Computed values

Q: What does r2SCAN give for Ti2CuSi4(171) (space group Cmcm, no. 63)?
A: The surface energy is 1.76 J/m².

Task: estimate the HSE06 result for Sr3GaN3 (space group P63/m, no. 176).
Answer: lattice thermal conductivity along a at 300 K by the Boltzmann equation in HSE06 4.10 W/(m K), lattice thermal conductivity along b at 300 K by the Boltzmann equation in HSE06 4.10 W/(m K), lattice thermal conductivity along c at 300 K by the Boltzmann equation in HSE06 6.33 W/(m K), free path beyond which half of the heat is carried at 300 K by the Boltzmann equation in HSE06 43.4 nm, mean lattice thermal conductivity with one isotope of each element at 300 K by the Boltzmann equation in HSE06 4.86 W/(m K) and share of the heat-carrying phonons' scattering that is by four-phonon collisions at 300 K by the Boltzmann equation in HSE06 5.5 %

Task: estimate the Boltzmann equation in the hybrid HSE06 result for Mg3SeS2 (space group Cc, no. 9).
Answer: ratio of the best direction's lattice thermal conductivity to the worst's at 300 K by the Boltzmann equation in HSE06 1.22, lattice thermal conductivity in its worst direction at 300 K by the Boltzmann equation in HSE06 11.67 W/(m K), mean width of the phonons, as a share of their frequency, at 300 K by the Boltzmann equation in HSE06 0.72 %, mean lattice thermal conductivity at 300 K by the Boltzmann equation in HSE06 12.97 W/(m K) and mean lattice thermal conductivity in HSE06 at 300 K in grains of 20 nm 3.57 W/(m K)

Task: estimate the r2SCAN+rVV10 result for Na8Au3 (space group R-3m, no. 166).
Answer: energy of formation -0.14 eV per atom

Q: What does r2SCAN give for NdFe2Ge2 (space group I4/mmm)?
A: The shear modulus is 55 GPa and the Young's modulus is 140 GPa.

Q: What does r2SCAN give for Sc2Zr5O13 (space group R3, no. 146)?
A: The net moment is 0.00 μB per atom.

Task: estimate the r2SCAN result for Li3BiS3 (space group P-31m).
Answer: shear modulus 27 GPa and Young's modulus 68 GPa

Q: What does r2SCAN give for Sc6ZrS8 (space group Fm-3m)?
A: The shear modulus is 59 GPa and the Young's modulus is 147 GPa.

Task: estimate the r2SCAN result for the (10-10) surface of V3GaC2 (space group P63/mmc).
Answer: work function 4.25 eV

Task: estimate the r2SCAN result for BaCdBi2 (space group I4/mmm, no. 139).
Answer: density 8.07 g/cm³, energy above competing phases -13 meV/atom, cohesive energy 2.58 eV/atom and states at Fermi level 0.15 per eV per atom
Experiment gives it a density of 8.27 g/cm³ (SrZnBi2 type, single crystal, X-ray density, X-ray diffraction).

Q: What does r2SCAN+rVV10 give for Mg3Se2S (space group Cc, no. 9)?
A: The bulk modulus is 54 GPa.

Task: estimate the rev-vdW-DF2 result for ThOs2Ge2 (space group I4/mmm, no. 139).
Answer: volume 18.4 Å³ per atom

Task: estimate the r2SCAN result for Er2CuS (space group Cmcm, no. 63).
Answer: bulk modulus 92 GPa

Task: estimate the r2SCAN result for AcSb (space group Fm-3m, no. 225).
Answer: energy of formation -1.52 eV per atom

Q: What does r2SCAN give for MgPd8 (space group I4/mmm, no. 139)?
A: The shear modulus is 53 GPa and the Young's modulus is 143 GPa.

Q: What does r2SCAN give for Y2AlTe (space group Cmcm)?
A: The free path beyond which half of the heat is carried at 300 K by the Boltzmann equation in r2SCAN is 30.8 nm and the share of the heat-carrying phonons' scattering that is by four-phonon collisions at 300 K by the Boltzmann equation in r2SCAN is 9.0 %.

Q: What does r2SCAN give for BeO (space group P42/mnm)?
A: The energy of formation is -2.96 eV per atom.
Measurements on BeO (bromellite, P63mc) find a formation enthalpy of -145.7 kcal/mol.

Q: What does Boltzmann equation in r2SCAN+U, with Zn's mass set to 118.7 give for Mg30ZnNiO32 (space group P4/mmm, no. 123) (temperature: 300, mass of: Zn, mass: 118.7)?
A: The mean width of the phonons, as a share of their frequency, at 300 K by the Boltzmann equation in r2SCAN+U, with one element's mass changed is 0.81 %, the share of the heat-carrying phonons' scattering that is by four-phonon collisions at 300 K by the Boltzmann equation in r2SCAN+U, with one element's mass changed is 4.7 % and the free path beyond which half of the heat is carried at 300 K by the Boltzmann equation in r2SCAN+U, with one element's mass changed is 557.5 nm.

Q: What does r2SCAN give for CaPdSi (space group P21/c, no. 14)?
A: The energy of formation is -0.82 eV per atom.

Q: What does r2SCAN, harmonic give for HfNb3C4 (space group Pm-3m, no. 221)?
A: The top of the phonon spectrum by r2SCAN is 728 cm⁻¹, the lowest phonon among the waves that double the cell (negative if imaginary) by r2SCAN is 32 cm⁻¹, the ratio of the lowest phonon gap's upper edge to its lower (1 if there is no gap) by r2SCAN is 2.05 and the harmonic heat capacity per volume at 298 K by r2SCAN is 2.683 MJ/(m³·K).

Q: What does HSE06 give for ordered In1.5Ga0.5O3 (space group R-3, no. 148)?
A: The calculated least direct gap is 3.12 eV, the calculated band gap with spin-orbit coupling is 3.03 eV, the density is 6.97 g/cm³ and the energy above competing phases is 26 meV/atom.

Task: estimate the r2SCAN result for Cs5K4Au (space group I4/m, no. 87).
Answer: calculated band gap 0.00 eV

Q: What does r2SCAN give for Hf4ZnN2 (space group Cmcm, no. 63)?
A: The resistivity at 300 K is 27.2 μΩ cm.

Task: estimate the MPB, on r2SCAN with the gap of HSE06 result for LuTa3O9 (space group P21/m, no. 11).
Answer: shortest wavelength at which a waveguide's dispersion is anomalous 613 nm

Q: What does r2SCAN give for Mg4ZrN4 (space group P-1, no. 2)?
A: The electronic permittivity by r2SCAN is 5.50.

Task: estimate the r2SCAN result for Ag2MgSnTe4 (space group I-42m, no. 121).
Answer: energy of formation -0.38 eV per atom

Task: estimate the r2SCAN result for TiNb3S6 (space group P6322, no. 182).
Answer: calculated band gap 0.00 eV

Task: estimate the r2SCAN+rVV10 result for the (101) surface of CaAu (space group Cmcm).
Answer: surface energy 0.85 J/m²

Task: estimate the r2SCAN+U result for LaGd2CuO6 (space group P-1) (remark: without LO-TO splitting).
Answer: top optical phonon 616 cm⁻¹

Q: What does a photodiode's simulation (drift-diffusion, with HSE06's gap and carriers and r2SCAN+rVV10's spectrum) give for PbSn3Se4 (space group Pm, no. 6)?
A: The photodiode bandwidth is 7.72 GHz, the bandwidth-efficiency product is 7.56 GHz, the saturation current density is 1920.1 A/cm² and the quantum efficiency at 980 nm is 98 %.

Task: estimate the r2SCAN, with independent particles result for TmCu4Ag (space group F-43m, no. 216) (gap: HSE06, wavelength: 225, period: 100, width: 30, height: 150).
Answer: film's refractive index n at 225 nm 1.66 and film's extinction coefficient k at 225 nm 1.87

Task: estimate the r2SCAN result for Ca5Nb4O15(10-10) (space group P-3c1, no. 165).
Answer: surface energy 1.11 J/m²